We ran r2SCAN with HSE06 band edges on v_In in AuCuIn2S4 in Fmm2, No. 42 (defect formation energy minimized over growth conditions) and found that its formation energy (charge +3, Fermi level at VBM) is 2.61 eV, its formation energy (charge +1, Fermi level at VBM) is 1.92 eV and its formation energy (charge -3, Fermi level at VBM) is 4.77 eV.